orthorhombic Si2CGe (Pmn2_1), B substituting for C, 12.5% B substitution | PBE | electronic DOS in a window of about ±0.4 eV centered on the Fermi energy 0.095 states/eV per atom
orthorhombic MoW3Ta(010) surface (Fmm2), film thickness 4.5 Å | r²SCAN | work function φ 4.66 eV
MoNiSi, (110) film, about 10 Å thick (on the ordered crystal's own axes) | r²SCAN | net magnetic moment μ 0.39 Bohr magnetons per atom
tetragonal Ga2InP3 (I-4m2), neutral interstitial O, cell size N_atoms = 30 | r²SCAN | greatest distance moved by any host atom 0.473 Å